Simulation summary

## lithium manganese chromium oxide Li4MnCrO6 (space group No. 5)
r2SCAN+U results
remark: the magnetic order is undecided
largest atom-resolved magnetic moment: 2.61 μB
magnetization: 0.00 T
lowest energy among non-FM spin configurations, referenced to FM: 0.0 meV per magnetic atom

## barium manganese oxide BaMn5O6 (space group No. 157)
r2SCAN+U results
largest atom-resolved magnetic moment: 4.00 μB
magnetization: 0.00 T
lowest energy among non-FM spin configurations, referenced to FM: -108.3 meV per magnetic atom

## sodium lanthanum iron nitride NaLaFeN2 (space group No. 107)
r2SCAN results
largest atom-resolved magnetic moment: 2.85 μB
magnetization: 0.00 T
modulus of the electron spin polarization P(E_F): 0.0 %
lowest energy among non-FM spin configurations, referenced to FM: -6 meV per magnetic atom

## intermetallic CaNi3 (space group No. 166)
PBE results
largest atom-resolved magnetic moment: 0.40 μB
magnetization: 0.17 T
modulus of the electron spin polarization P(E_F): 44 %
lowest energy among non-FM spin configurations, referenced to FM: 8 meV per magnetic atom

## intermetallic MnCo (space group No. 221)
PBE results
largest atom-resolved magnetic moment: 2.77 μB
magnetization: 2.02 T
modulus of the electron spin polarization P(E_F): 83 %
lowest energy among non-FM spin configurations, referenced to FM: 58 meV per magnetic atom

## Cr5RbSe6Te2 (space group No. 12)
r2SCAN results
largest atom-resolved magnetic moment: 2.96 μB
magnetization: 0.52 T
lowest energy among non-FM spin configurations, referenced to FM: 8 meV per magnetic atom

## Cs2BeMn2S4 (space group P42/nnm)
r2SCAN+rVV10 results
largest atom-resolved magnetic moment: 4.04 μB
magnetization: 0.00 T
lowest energy among non-FM spin configurations, referenced to FM: -143 meV per magnetic atom

## greenalite (Fe3H4O9Si2) (space group No. 157)
r2SCAN+U results
remark: the magnetic order is undecided
largest atom-resolved magnetic moment: 3.44 μB
magnetization: 0.75 T
lowest energy among non-FM spin configurations, referenced to FM: 0.0 meV per magnetic atom

## lutetium manganese cobalt silicide Lu3Mn2CoSi3 (space group No. 129)
r2SCAN results
largest atom-resolved magnetic moment: 3.39 μB
magnetization: 0.00 T
modulus of the electron spin polarization P(E_F): 0.0 %
lowest energy among non-FM spin configurations, referenced to FM: -109.6 meV per magnetic atom

## silver molybdenum fluoride AgMo2F14 (space group No. 2)
r2SCAN+U results
remark: the magnetic order is undecided
largest atom-resolved magnetic moment: 0.57 μB
magnetization: 0.05 T
lowest energy among non-FM spin configurations, referenced to FM: 0.0 meV per magnetic atom

## chromium vanadium oxide Cr5V3O16 (space group No. 1)
r2SCAN+U results
largest atom-resolved magnetic moment: 2.27 μB
magnetization: 0.65 T
modulus of the electron spin polarization P(E_F): 100 %
lowest energy among non-FM spin configurations, referenced to FM: 13 meV per magnetic atom

## potassium nickel oxide KNiO2 (space group No. 12)
r2SCAN+U results
largest atom-resolved magnetic moment: 1.03 μB
magnetization: 0.00 T
lowest energy among non-FM spin configurations, referenced to FM: -6 meV per magnetic atom